SrRhPdSn2 (I-4m2); DFT-r2SCAN; resistivity times mean free path along worst axis 20.0 ×10⁻¹⁶ Ω m²
C10H12IN5O3 (P21); r2SCAN+rVV10; energy of formation -0.20 eV per atom